First-principles data

With LDA, we obtain for the (010) surface of K3Na2Cl5 (space group Immm) (9.1 Å film) (remark: doubtful: it includes the strain energy of another functional's geometry) a surface energy of 0.20 J/m².
Calculations on a neutral lithium vacancy (next to 10 Li and 4 Mg) in Li3Mg2 (space group #2) (35-atom cell) with GGA-PBE yield a density of states within about 0.4 eV of the Fermi level of 0.455 states/eV per atom.